r²SCAN predicts that B11 CuTi (+2.25% shear, axes [110] and [001]) has a density of states within about 0.2 eV of the Fermi level of 0.579 states/eV per atom, a mean Fermi velocity of 3.828 10⁵ m/s, an energy relative to the unstrained cell of 1.912 meV/atom and a shear stress of 1.964 GPa.

mBJ gives orthorhombic CH$_{4}$N$_{2}$Se (Pnma) (in the unit cell of CH$_{4}$N$_{2}$S) (remark: doubtful) a hole mass (harmonic mean over directions) of 1.293 m_e.

N12 predicts that monoclinic Al$_{4}$As$_{3}$Ga$_{2}$P$_{3}$ (Cm) (remark: doubtful) has a mean electron effective mass of 0.36 electron masses.

DD-r2SCANH predicts that tetragonal KMnSb (P4/nmm) has a net magnetic moment of 0.00 μB per atom.

HSE gives tetragonal F$_{6}$MgMnRb$_{2}$ (P4/mmm) (+1.5% equibiaxial strain in (001), other strain components zero) (remark: not the ground state) a net magnetic moment of 0.50 μB per atom.

r²SCAN predicts that Cd2YPt (Cmcm) has a density of states within about 0.2 eV of the Fermi level of 0.416 states/eV per atom.

HSE predicts that MgCdHg2Se4 (I-42m) (+3% biaxial strain in the (110) plane) has a calculated smallest direct gap of 0.853 eV, an energy relative to the unstrained cell of 12.40 meV/atom and a mean in-plane stress, positive in tension of 2.351 GPa.

MACE-MPA-0 (machine-learned potential) gives TiSi3NbC5 (P3m1) a shear modulus (Hill average) of 72.45 GPa, a Young's modulus (Hill average) of 192.8 GPa, an elastic constant C11 of 323.4 GPa, an elastic constant C12 of 127.7 GPa, an elastic constant C13 of 108.4 GPa and an elastic constant C33 of 368.0 GPa.

rev-vdW-DF2 gives monoclinic zinc tungstate (ZnWO$_{4}$) (C2/c) (remark: doubtful) a mean electron effective mass of 5.37 electron masses.

r²SCAN gives tetragonal Cu$_{4}$Sc$_{3}$ (I4/mmm) an elastic constant C13 of 75.06 GPa, an elastic constant C33 of 134.9 GPa, an elastic constant C44 of 49.62 GPa, a largest spin moment on one atom of 0.337 μB, a Poisson's ratio (Hill average) of 0.304 and a longitudinal speed of sound in a polycrystal of 5.170 km/s.

r²SCAN gives orthorhombic PdSn$_{3}$ (Pmmn) ((001)-plane biaxial strain: -1%) (remark: doubtful: the k-mesh, or the interpolation on it, may be too coarse) a density of states within about 0.2 eV of the Fermi level of 0.447 states/eV per atom.

GGA-PBEsol predicts that tetragonal CPb$_{2}$Y$_{4}$ (I4/mmm) (remark: without LO-TO splitting) has a highest zone-center phonon frequency of 468 cm⁻¹.

DFT-LDA predicts that tetragonal CuS$_{2}$Y (P$\bar{4}$m2) has an onset of strong absorption (10 per μm) of 2.219 eV, a reflectance at 589 nm of 33.37 %, a refractive index at 589 nm of 3.704, an extinction coefficient at 589 nm of 0.330, a refractive index at 193 nm of 2.003 and an extinction coefficient at 193 nm of 1.685.

MACE-MPA-0 (machine-learned potential) predicts that LaScOSe2 (P4/nmm) has a bulk modulus of 73 GPa.

HSE gives HfGeSi2O8 (I-4m2) a calculated band gap of 3.29 eV.

HSE06+D3(BJ) predicts that rhombohedral At$_{3}$Bi (R$\bar{3}$) has a formation energy of -0.67 eV per atom.

PBEsol+D3(BJ) gives trigonal Cs$_{2}$La$_{2}$Se$_{3}$Te (P3m1) a hole mass (harmonic mean over directions) of 0.680 m_e.

GGA-PBEsol gives orthorhombic Ga$_{2}$Pd$_{3}$SnSr$_{3}$ (Imm2) a formation energy of -0.64 eV per atom.

r²SCAN gives orthorhombic CdGeSe$_{4}$Sr (Ama2) a volume of 28.4 Å³ per atom.

BLYP predicts that trigonal Ag$_{2}$P$_{4}$Pb$_{3}$Zn$_{2}$ (P$\bar{3}$m1) has a density of states within about 0.4 eV of the Fermi level of 0.166 states/eV per atom.

GGA-PBEsol gives trigonal Ba$_{4}$NbO$_{9}$Ta (P3c1) (remark: doubtful: the result may have an error that comes from the set-up or the analysis) a mean electron effective mass of 2.48 electron masses.

GGA-PBEsol gives tetragonal FeMg$_{6}$O$_{2}$S$_{6}$ (I4/mmm) a formation energy of -1.34 eV per atom.

Hartree-Fock predicts that orthorhombic Hg$_{3}$Se$_{2}$Te (Cmc2$_{1}$) ([001] axis strained uniaxially by -1%) has a calculated band gap of 5.70 eV.

vdW-DF-cx gives trigonal gallium(II) bromide (GaBr$_{2}$) (P$\bar{3}$m1) a volume of 26.7 Å³ per atom.

SOGGA predicts that cubic AlCa$_{6}$O$_{2}$Sn (Fm$\bar{3}$m) (+3% equibiaxial strain in (001), other strain components zero) has a density of states within about 0.2 eV of the Fermi level of 0.570 states/eV per atom, an energy relative to the unstrained cell of 13.31 meV/atom and a mean in-plane stress, positive in tension of 3.154 GPa.

HSE12 gives monoclinic Ca$_{5}$MgSTe$_{5}$ (Cm) ((100)-plane biaxial strain: +1.5%) a calculated smallest direct gap of 3.045 eV.

SevenNet-0 (machine-learned potential) gives tetragonal AgIr$_{8}$ (I4/mmm) (remark: doubtful: it relaxed to a cell whose proportions differ from the given one's by over 8%) a formation energy of 0.18 eV per atom.

MACE-MPA-0 (machine-learned potential) predicts that WFeRu6 (P4/mmm) (remark: not the ground state) has a bulk modulus of 285 GPa.

r²SCAN predicts that rhombohedral Ga$_{2}$N$_{7}$Sc$_{3}$Y$_{2}$ (R3m) has a formation energy of -1.50 eV per atom.

GGA-PBEsol predicts that Pb4Zn4Se2Te3S3 (Pm) (remark: doubtful: the gap is so narrow that the bands may be inverted) has a mean electron effective mass of 0.36 electron masses.

r²SCAN predicts that rhombohedral Bi$_{2}$CaHfO$_{6}$ (R3) has a mean electron effective mass of 0.87 electron masses.

DFT-LDA gives MoCrV2 (P4/mmm, tetragonal) an elastic Debye temperature of 445.0 K.